Ir-Ni compound Ir5Ni (space group P4/mmm, #123) by rVV10 -> DOS within ~0.4 eV of E_F 1.097 states/eV per atom
Ga2SbTe4 (space group I4/m, #87) by MVS -> DOS within ~0.4 eV of E_F 0.518 states/eV per atom
Ru3RhSn8 (space group P422), +2% biaxial strain in the (100) plane, other dimensions held by mTASK -> DOS within ~0.4 eV of E_F 0.493 states/eV per atom
Cr3Si-type Ta3Si by optB88-vdW -> DOS within ~0.4 eV of E_F 0.950 states/eV per atom
La3Bi6SbAs2 (space group C2/m, #12), +1% biaxial strain in the (010) plane, other dimensions held by HISS+SOC -> DOS within ~0.4 eV of E_F 0.509 states/eV per atom
Rh-Ni-Mg-In compound Rh2Ni2MgIn3 (space group Fmmm, #69) by HSE06 -> DOS within ~0.4 eV of E_F 0.364 states/eV per atom, maximum zone-centre phonon frequency ω_max of the modelled cell 287.4 cm-1, excess enthalpy over a mechanical mixture of P4/mmm RhNiMg2 and P4/mmm RhNiIn2 -48.97 meV/atom
Ti-Nb-V-Zn compound Ti6Nb2VZn3 (space group Cmmm, #65), -1.2% biaxial strain in the (001) plane by PBEsol -> DOS within ~0.4 eV of E_F 1.248 states/eV per atom, total energy per atom referenced to zero strain 2.004 meV/atom, mean in-plane stress (negative in compression) -1.943 GPa
copper aluminum gallium sulfide Cu4AlGaS6 (space group Cm, #8), +1.2% biaxial strain in the (001) plane by PBEsol -> DOS within ~0.4 eV of E_F 0.499 states/eV per atom, total energy per atom referenced to zero strain 2.448 meV/atom, mean in-plane stress (negative in compression) 1.857 GPa
SiSn (space group I213, #199) by PBEsol -> DOS within ~0.4 eV of E_F 0.385 states/eV per atom
Hf-Pt compound HfPt (space group P4/nmm, #129) by HSE06 -> DOS within ~0.4 eV of E_F 0.601 states/eV per atom
BaSrAg4Ge2Si2 (space group Amm2) by HSE12s -> DOS within ~0.4 eV of E_F 0.297 states/eV per atom, excess enthalpy over a mechanical mixture of I4mm SrAg2GeSi and I4mm BaAg2GeSi 4.744 meV/atom
TaWB2 (space group C2) by r2SCAN -> DOS within ~0.4 eV of E_F 0.313 states/eV per atom, maximum zone-centre phonon frequency ω_max of the modelled cell 680.1 cm-1
Pt-Rh-Au compound PtRh4Au4 (space group I4/mmm, #139) by r2SCAN (remark: doubtful) -> DOS within ~0.4 eV of E_F 1.027 states/eV per atom
Ta-Nb-Rh-In compound Ta3NbRh4In2 (space group Amm2, #38) by LDA -> DOS within ~0.4 eV of E_F 0.718 states/eV per atom
CoPdSi (space group P4/nmm) by AM05 -> DOS within ~0.4 eV of E_F 0.855 states/eV per atom
calcium palladium ruthenium germanide CaPdRuGe2 (space group I-4m2, #119) by rMS-RPBEl -> DOS within ~0.4 eV of E_F 0.380 states/eV per atom
ReMo3S4Se2Te2 (space group P3m1) by TASK -> DOS within ~0.4 eV of E_F 0.266 states/eV per atom
Ta-Nb-Ni-Pd compound Ta4Nb4Ni3Pd (space group I4mm, #107) by HISS -> DOS within ~0.4 eV of E_F 0.629 states/eV per atom, excess enthalpy over a mechanical mixture of P4/nmm TaNbPd and P4/nmm TaNbNi 12.86 meV/atom
titanium iridium platinum germanide Ti2IrPtGe2 (space group P-4m2, #115) by LDA -> DOS within ~0.4 eV of E_F 0.902 states/eV per atom, excess enthalpy over a mechanical mixture of F-43m TiPtGe and F-43m TiIrGe -0.115 meV/atom
YPdCu2 (space group Fm-3m) by SCAN+rVV10 -> DOS within ~0.4 eV of E_F 0.503 states/eV per atom
Ti5S2Se6Te2 (space group P3m1), +2% biaxial strain in the (0001) plane, other dimensions held by vdW-DF3-opt2 -> DOS within ~0.4 eV of E_F 0.473 states/eV per atom, total energy per atom referenced to zero strain 7.049 meV/atom, mean in-plane stress (negative in compression) 2.518 GPa
zirconium palladium phosphide Zr3Pd4P4 (space group I-42m, #121) by r2SCAN -> DOS within ~0.4 eV of E_F 0.269 states/eV per atom
SrInO3 (space group Pm-3m) by SOGGA -> DOS within ~0.4 eV of E_F 0.736 states/eV per atom, maximum zone-centre phonon frequency ω_max of the modelled cell 707.0 cm-1
zinc cobalt nitride Zn3CoN (space group P4/mmm, #123) by r2SCAN -> DOS within ~0.4 eV of E_F 0.334 states/eV per atom, spin polarization around the Fermi energy -20.86 %, highest spin moment of any atom 0.881 Bohr magnetons
SrNiSiGe2 (space group Fmm2) by PBEsol -> DOS within ~0.4 eV of E_F 0.336 states/eV per atom, maximum zone-centre phonon frequency ω_max of the modelled cell 333.9 cm-1, excess enthalpy over a mechanical mixture of I4mm SrNiSi3 and I4mm SrNiGe3 13.93 meV/atom
AgPS (space group Pnma, #62), +2.4% biaxial strain in the (001) plane by SG4 -> DOS within ~0.4 eV of E_F 0.088 states/eV per atom, total energy per atom referenced to zero strain 5.561 meV/atom, mean in-plane stress (negative in compression) 1.828 GPa
La-Ag-In compound LaAg2In2 (space group Fmmm, #69) by PBEsol -> DOS within ~0.4 eV of E_F 0.625 states/eV per atom, maximum zone-centre phonon frequency ω_max of the modelled cell 194.4 cm-1
Pd-Al-In compound Pd9AlIn2 (space group Immm, #71) by r2SCAN -> DOS within ~0.4 eV of E_F 0.455 states/eV per atom
Nb-Mo-W compound NbMoW2 (space group P4/mmm, #123) by LAK -> DOS within ~0.4 eV of E_F 0.388 states/eV per atom
barium titanium sulfide Ba3Ti2S6 (space group I4/mmm, #139) by MS-B86bl -> DOS within ~0.4 eV of E_F 0.542 states/eV per atom, spin polarization around the Fermi energy 40.72 %, highest spin moment of any atom 0.344 Bohr magnetons
La2Zr2BiPb (space group Imma) by r2SCAN -> DOS within ~0.4 eV of E_F 0.998 states/eV per atom, maximum zone-centre phonon frequency ω_max of the modelled cell 191.1 cm-1, excess enthalpy over a mechanical mixture of P4/nmm LaZrBi and P4/nmm LaZrPb -4.393 meV/atom
B2 CoAl (space group Pm-3m, #221) by PBEsol+SOC -> DOS within ~0.4 eV of E_F 0.488 states/eV per atom